Q: What does r2SCAN on HSE06 geometries give for a pair made of silicon replacing aluminum and germanium replacing aluminum (Si_Al–Ge_Al) in wurtzite AlN (charge -1, spin 1/2, about Cs symmetry, nucleus: N with 3 Al at 1.83 to 1.87 Å and 1 Ge at 2.03 Å, 2.03 Å from the atom with the most spin, mean of 2 alike) (remark: this charge is never the stable one; in a test radical the isotropic part was over 25% off the all-electron value)?
A: The ¹⁴N isotropic hyperfine coupling constant is 8.96 MHz and the ¹⁴N dipolar HFCC A_dip (A∥ = A_iso + 2A_dip) is 2.19 MHz.